r2SCAN+rVV10 run on CuC4N10H10Cl2 (P-1) finished: number of electrons in occupied 1s states per H atom = 0.6, occupied H 1s band center relative to the valence band maximum = -6.34 eV, number of electrons in occupied 3p states per Cl atom = 5.6, occupied Cl 3p band center relative to the valence band maximum = -1.63 eV
r2SCAN meta-GGA run on Mo2P3 (molybdenum phosphide) (C2/m) finished: number of electrons in occupied 4d states per Mo atom = 5.4, centre of gravity of the occupied Mo 4d states with respect to the Fermi energy = -3.01 eV, number of electrons in occupied 3p states per P atom = 3.4, centre of gravity of the occupied P 3p states with respect to the Fermi energy = -3.84 eV
r2SCAN+rVV10 run on P11H3 (Cm) finished: number of electrons in occupied 3p states per P atom = 3.3, occupied P 3p band center relative to the valence band maximum = -4.08 eV, number of electrons in occupied 1s states per H atom = 0.8, occupied H 1s band center relative to the valence band maximum = -5.99 eV
r2SCAN meta-GGA run on Sc-Au-Al compound Sc2Au4Al3 (Cmce) finished: number of electrons in occupied 3d states per Sc atom = 1.8, centre of gravity of the occupied Sc 3d states with respect to the Fermi energy = -2.09 eV, number of electrons in occupied 5d states per Au atom = 9.6, centre of gravity of the occupied Au 5d states with respect to the Fermi energy = -5.70 eV, number of electrons in occupied 3p states per Al atom = 2.6, centre of gravity of the occupied Al 3p states with respect to the Fermi energy = -3.84 eV
r2SCAN meta-GGA run on AgCuSnSe4 (Imma) finished: number of electrons in occupied 4d states per Ag atom = 9.7, centre of gravity of the occupied Ag 4d states with respect to the Fermi energy = -3.90 eV, number of electrons in occupied 3d states per Cu atom = 9.5, centre of gravity of the occupied Cu 3d states with respect to the Fermi energy = -3.07 eV, number of electrons in occupied 5s states per Sn atom = 1.3, centre of gravity of the occupied Sn 5s states with respect to the Fermi energy = -7.94 eV
r2SCAN meta-GGA run on La2In (Cmcm) finished: number of electrons in occupied 5p states per In atom = 2.0, centre of gravity of the occupied In 5p states with respect to the Fermi energy = -1.37 eV
r2SCAN+rVV10 run on C16H12FeO2Se (P-1) finished: number of electrons in occupied 2p states per O atom = 4.4, occupied O 2p band center relative to the valence band maximum = -7.19 eV, number of electrons in occupied 4p states per Se atom = 4.1, occupied Se 4p band center relative to the valence band maximum = -2.93 eV
r2SCAN meta-GGA run on Pt-Cu-In compound Pt3Cu2In (Cmmm) finished: number of electrons in occupied 5p states per In atom = 2.2, centre of gravity of the occupied In 5p states with respect to the Fermi energy = -4.57 eV
r2SCAN meta-GGA run on Ho-Cu-Sn compound Ho3Cu4Sn4 (Immm) finished: number of electrons in occupied 5d states per Ho atom = 2.3, centre of gravity of the occupied Ho 5d states with respect to the Fermi energy = -2.45 eV, number of electrons in occupied 3d states per Cu atom = 9.7, centre of gravity of the occupied Cu 3d states with respect to the Fermi energy = -3.22 eV, number of electrons in occupied 5s states per Sn atom = 1.4, centre of gravity of the occupied Sn 5s states with respect to the Fermi energy = -7.97 eV
r2SCAN+rVV10 run on C13H8O3S (C2/c) finished: number of electrons in occupied 2p states per C atom = 2.8, occupied C 2p band center relative to the valence band maximum = -4.33 eV, number of electrons in occupied 1s states per H atom = 0.7, occupied H 1s band center relative to the valence band maximum = -5.20 eV, number of electrons in occupied 2p states per O atom = 4.7, occupied O 2p band center relative to the valence band maximum = -2.85 eV
r2SCAN meta-GGA run on Y-Rh-In compound Y4Rh5In (P4/mmm) finished: number of electrons in occupied 5p states per In atom = 2.0, centre of gravity of the occupied In 5p states with respect to the Fermi energy = -3.50 eV
r2SCAN meta-GGA run on ErNiBC (P4/nmm) finished: number of electrons in occupied 5d states per Er atom = 1.9, number of electrons in occupied 3d states per Ni atom = 8.8, centre of gravity of the occupied Ni 3d states with respect to the Fermi energy = -2.41 eV, number of electrons in occupied 2p states per B atom = 2.6, number of electrons in occupied 2p states per C atom = 3.3, centre of gravity of the occupied C 2p states with respect to the Fermi energy = -2.95 eV